{"formula": "β-BiCsS2", "sg": "No. 14", "xc": "DD-r2SCANH with spin-orbit coupling", "excess of the least direct gap over the band gap by DD-r2SCANH [eV]": 0.16}
{"formula": "I-copper tungsten sulfide", "xc": "DD-r2SCANH with spin-orbit coupling", "excess of the least direct gap over the band gap by DD-r2SCANH [eV]": 0.35}
{"formula": "CuY2LiSe4", "sg": "No. 160", "xc": "DD-r2SCANH with spin-orbit coupling", "excess of the least direct gap over the band gap by DD-r2SCANH [eV]": 0.65}
{"formula": "ordered Ga0.5Al0.5Sb", "sg": "No. 115", "xc": "DD-r2SCANH with spin-orbit coupling", "excess of the least direct gap over the band gap by DD-r2SCANH [eV]": 0.00}
{"formula": "PbMg3Ti4O12", "sg": "R-3", "xc": "DD-r2SCANH with spin-orbit coupling", "excess of the least direct gap over the band gap by DD-r2SCANH [eV]": 0.69}
{"formula": "HgCd2O3", "sg": "R-3m", "xc": "DD-r2SCANH with spin-orbit coupling", "excess of the least direct gap over the band gap by DD-r2SCANH [eV]": 0.17}
{"formula": "chalcopyrite BeSiAs2", "sg": "No. 122", "xc": "DD-r2SCANH with spin-orbit coupling", "excess of the least direct gap over the band gap by DD-r2SCANH [eV]": 0.02}
{"formula": "LuB3C3", "sg": "No. 189", "xc": "DD-r2SCANH with spin-orbit coupling", "excess of the least direct gap over the band gap by DD-r2SCANH [eV]": 0.56}
{"formula": "Th3Ba2Na3F18", "sg": "No. 229", "xc": "DD-r2SCANH with spin-orbit coupling", "excess of the least direct gap over the band gap by DD-r2SCANH [eV]": 0.03}
{"formula": "TeF6", "sg": "R-3", "xc": "DD-r2SCANH with spin-orbit coupling", "excess of the least direct gap over the band gap by DD-r2SCANH [eV]": 0.13}
{"formula": "W3V2O14", "sg": "No. 59", "xc": "DD-r2SCANH with spin-orbit coupling", "excess of the least direct gap over the band gap by DD-r2SCANH [eV]": 0.27}
{"formula": "CuBeAlSiPN5", "sg": "C2221", "xc": "DD-r2SCANH with spin-orbit coupling", "excess of the least direct gap over the band gap by DD-r2SCANH [eV]": 0.31}